r2SCAN+D3(BJ) predicts that a neutral Al vacancy in MgAlB4 [Immm] (24-atom cell, from the pure elements) (remark: doubtful: it includes the strain energy of another functional's geometry) has a formation enthalpy of 2.24 eV.